Simulation summary

HSE06 on r2SCAN geometries gives an In atom (bonded to 5 O; to 6 O without the defect; 3.11 Å from the defect) at interstitial H (charge +1; as a hydroxyl; nearest metals In at 2.6 Å, In at 2.7 Å, Zn at 2.8 Å, Zn at 3.0 Å and In at 3.1 Å) in low-density amorphous InGaZnO4 (5.53 g/cm³) (remark: such values missed their lab check, which had only other elements; a learned potential made the glass) a ¹¹⁵In quadrupolar coupling constant C_Q of 259 MHz.